Q: What does r²SCAN+rVV10 give for Ni1 P1 S1 in P2_1/c, #14?
A: The D(E) averaged from about 0.4 eV below to about 0.4 eV above EF is 0.559 states/eV per atom.

Task: estimate the PBEsol result for substitutional Ti on the Nb site (TiNb) (next to 2 Au and 12 Nb) in Au2 Nb3 in I4/mmm, #139 (1 in every 15 substituted).
Answer: substitution energy 0.13 eV

Q: What does HSE06 give for substitutional Ga on the Si site (GaSi) in C1 Mo2 Si2 Y1 in P4/mmm, #123 (1 in every 16 substituted)?
A: The substitution energy is 0.31 eV.

Task: estimate the SCAN+rVV10 result for the (100) facet of Be2 P4 Si1 Sn1 in I-4, #82 (13.1-Å-thick slab).
Answer: ionization energy 5.18 eV

Q: What does mBEEF give for a sheet of AgBSe2?
A: The theoretical maximum bandgap in the neighbourhood of the Fermi energy is 1.860 eV and the theoretical energy gap between occupied and unoccupied states is 1.860 eV.

Task: estimate the HSE06 result for a neutral Al interstitial in Ga2Al3 in R-3m (65-atom cell, Al-rich) (remark: doubtful: it includes the strain energy of another functional's geometry).
Answer: formation enthalpy 1.73 eV

Q: What does PBEsol give for a neutral Al antisite on the Ni site (AlNi) (site 2 of 3) in Al7 Ni5 Rh2 in P2/m, #10 (28-atom host supercell, chemical potentials taken from the elemental phases)?
A: The formation enthalpy is 1.56 eV.

Task: estimate the HISS result for the (001) surface of Pb2CdTe3 in Immm (13.2 Å film) (remark: doubtful: it includes the strain energy of another functional's geometry).
Answer: surface formation energy 0.26 J/m2

Task: estimate the PBEsol result for the (11-20) facet of Co2 Fe3 Ni1 in P3m1, #156 (6.1-Å-thick slab) (remark: not the ground state).
Answer: mean distance to the closest neighbouring atom 2.366 angstrom, geometric slab thickness excluding atomic radii 5.224 angstrom and separation of the closest pair of atoms 2.321 angstrom

Q: What does PBEsol give for Cs4 O4 Rh1 in C2/m, #12?
A: The formation energy per atom is -1.20 eV atom⁻¹.

Task: estimate the r²SCAN result for substitutional Ta on the Fe site (TaFe) (next to 4 Fe and 4 Si) in D03 Fe3Si (1 in every 24 substituted).
Answer: lattice parameter a 5.672 angstrom, ⟨d⟩ from the doped site to its 8 NNs 2.575 angstrom and per-atom volume change ΔV/V0 2.748 %

Q: What does PET-OMAD-S (machine-learned potential) give for the (010) surface of Au7Ag5 in C2/m (13.0 Å film)?
A: The surface formation energy is 1.26 J/m2.

Task: estimate the vdW-DF-cx result for Y substituting for La in La2RuNi3 in R-3m (1 in 8).
Answer: D(E) averaged from about 0.4 eV below to about 0.4 eV above EF 0.861 states/eV per atom

Q: What does PBEsol give for the (100) facet of Co2 Ir1 Pt1 in P4/nmm, #129 (3.7-Å-thick slab)?
A: The D(E) averaged from about 0.2 eV below to about 0.2 eV above EF is 1.564 states/eV per atom, the spin polarisation of the electronic states near the Fermi level is -34.35 % and the maximum local spin moment is 1.970 μ_B.

Task: estimate the r²SCAN result for a 2D slab of Cl6 Li2 Os1 in R-3, #148 (thickness 1 layer) (remark: doubtful: the run may have ended in a false, metastable or unconverged electronic or spin state).
Answer: D(E) averaged from about 0.2 eV below to about 0.2 eV above EF 0.504 states/eV per atom

Task: estimate the PBEsol result for Cr5 Se2 Te6 in C2/m, #12.
Answer: D(E) averaged from about 0.4 eV below to about 0.4 eV above EF 0.432 states/eV per atom, spin polarisation of the electronic states near the Fermi level 67.04 % and maximum local spin moment 2.936 μ_B

Q: What does HSE06 give for As substituting for N (site 5 of 6) in Sc2GaAl3N6 in P3m1 (1 in 24)?
A: The theoretical maximum bandgap in the neighbourhood of the Fermi energy is 1.214 eV and the theoretical energy gap between occupied and unoccupied states is 1.214 eV.

Task: estimate the HSE06 result for substitutional Ga on the Zn site (GaZn) in Au3 Zn1 in P-6m2, #187 (1 in every 9 substituted) (remark: doubtful).
Answer: D(E) averaged from about 0.4 eV below to about 0.4 eV above EF 0.300 states/eV per atom

Q: What does SOGGA give for the (11-20) facet of ordered AlAs0.4Sb0.6 in R3m, #160 (6.3-Å-thick slab) (remark: doubtful: the gap is so narrow that the bands may be crossed or inverted)?
A: The theoretical minimum vertical band gap is 0.075 eV.

Task: estimate the MEAM (force field) result for Al6 Ni1 Ti3 in Amm2, #38.
Answer: VRH shear modulus G 52.28 GPa, isotropic Young's modulus in the Voigt–Reuss–Hill (VRH) scheme 137.5 GPa, largest normal-mode wavenumber at the simulation cell's Brillouin-zone center 397.2 cm^-1, Poisson's ratio νH in the Hill approximation 0.315, longitudinal acoustic velocity (polycrystalline average) 7.081 km s⁻¹ and polycrystalline transverse sound velocity 3.682 km s⁻¹

Q: What does optB88-vdW give for L12 Ni3Ge in Pm-3m?
A: The D(E) averaged from about 0.4 eV below to about 0.4 eV above EF is 0.674 states/eV per atom.

Task: estimate the LDA result for substitutional Hf on the Zr site (HfZr) (13-fold site) in Fe2 Si4 Zr3 in C2/m, #12 (1 in every 9 substituted).
Answer: D(E) averaged from about 0.4 eV below to about 0.4 eV above EF 0.577 states/eV per atom

Q: What does r²SCAN+rVV10 give for the neutral Fe vacancy (VFe) in Ba2 Fe1 O6 Ti1 in Fm-3m, #225 (40-atom supercell)?
A: The D(E) averaged from about 0.4 eV below to about 0.4 eV above EF is 0.183 states/eV per atom, the spin polarisation of the electronic states near the Fermi level is 47.22 %, the net μ_spin per cell is 8 μ_B and the maximum local spin moment is 2.563 μ_B.

Q: What does HISS give for the (110) surface of SrSbS2I in P21/m (4.2 Å film) (remark: doubtful: it includes the strain energy of another functional's geometry)?
A: The surface formation energy is 0.14 J/m2.

Task: estimate the r²SCAN result for the (110) facet of Al4 Ni1 Zn1 in I4_1/amd, #141 (4.1-Å-thick slab).
Answer: D(E) averaged from about 0.2 eV below to about 0.2 eV above EF 0.513 states/eV per atom

Task: estimate the HISS result for As5 B4 Ga1 in Imm2, #44 (remark: doubtful).
Answer: electron effective mass 0.30 m_0

Q: What does rev-vdW-DF2 give for the (001) facet of B1 N2 Sc1 in C2/m, #12 (9.8-Å-thick slab) (remark: doubtful: it includes the strain energy of another functional's geometry)?
A: The surface formation energy is 0.60 J/m2.

Task: estimate the HSE06 result for the (110) facet of Al1 Fe2 W1 in P4/mmm, #123 (4.0-Å-thick slab).
Answer: D(E) averaged from about 0.2 eV below to about 0.2 eV above EF 0.371 states/eV per atom, spin polarisation of the electronic states near the Fermi level 30.04 % and maximum local spin moment 2.961 μ_B

Task: estimate the HSEsol result for Al3 Cu1 Ga2 Y3 in P-62m, #189.
Answer: D(E) averaged from about 0.2 eV below to about 0.2 eV above EF 0.377 states/eV per atom

Q: What does DD-RSH-CAM give for substitutional Zn on the Ag site (ZnAg) in Ag1 Cs4 I3 in Cmmm, #65 (1 in every 4 substituted) (remark: doubtful)?
A: The theoretical maximum bandgap in the neighbourhood of the Fermi energy is 1.728 eV.

Task: estimate the r²SCAN result for Ni substituting for Fe in Sr3TiFe2O9 in P-3m1 (1 in 6).
Answer: lattice parameter a 5.443 angstrom, lattice parameter c 6.657 angstrom, ⟨d⟩ from the doped site to its 6 NNs 1.974 angstrom and per-atom volume change ΔV/V0 -0.687 %

Q: What does r²SCAN+rVV10 give for beta-RuP4 in P-1?
A: The threshold energy for strong absorption (10 per micrometer) is 1.966 eV, the optical reflectance for 589 nm light is 43.77 %, the real part of the complex refractive index at 589 nm is 4.803, the k at 589 nm is 0.701, the real part of the complex refractive index at 193 nm is 2.088 and the k at 193 nm is 2.965.